the zinc tin phosphide (110) [I-42d]/barium orthovanadate (01-12) [R-3m] interface was studied in r²SCAN+rVV10, where its ideal work of separation equals 0.92 J m-2, its shortest interfacial contact distance equals 2.12 angstrom and its interface dipole Δ equals 1.96 eV. Pbam Bi2Al4O9(010) on R-3m Bi2Te2S(0001) was studied in r²SCAN+rVV10, where its ideal work of separation equals 0.17 J m-2, its shortest interfacial contact distance equals 3.45 angstrom and its interface dipole Δ equals 0.02 eV. the InGaN2 (110) [Pmc21] [wurtzite (10-10)]/magnesium fluoride (101) [P42/mnm] interface was studied in r²SCAN+rVV10, where its ideal work of separation equals 0.68 J m-2, its shortest interfacial contact distance equals 2.03 angstrom and its interface dipole Δ equals -0.09 eV. Within r²SCAN+rVV10, Os(0001) on TaN(11−20) (ε-TaN structure) is found to have an ideal work of separation of 3.10 J m-2, a Wad (capped at 2γ_metal) of 3.10 J m-2, an angle of contact of 99 ° and a vertical distance across the interface of 1.88 angstrom. Within r²SCAN+rVV10, the ditungsten carbide (111) [Pbcn]/copper (100) [Fm-3m] interface is found to have an ideal work of separation of 3.83 J m-2, a shortest interfacial contact distance of 2.07 angstrom and a Φ(W2C) − Φ(Cu) of -0.25 eV. the platinum (110) [Fm-3m]/copper aluminum oxide (01-12) [R-3m] interface was studied in r²SCAN+rVV10 (remark: this method failed a lab check: work of separation), where its ideal work of separation equals 1.57 J m-2. Within r²SCAN+rVV10, the BaMg2Sb2 (10-11) [P-3m1]/Te2SO7 (010) [Pmn21] interface is found to have an ideal work of separation of 0.30 J m-2, a shortest interfacial contact distance of 2.05 angstrom and an interface dipole Δ of -1.03 eV. Within r²SCAN+rVV10, the LuIr2 (111) [Fd-3m]/alumina (01-12) [R-3c] interface (remark: this method failed a lab check: work of separation) is found to have an ideal work of separation of 2.09 J m-2.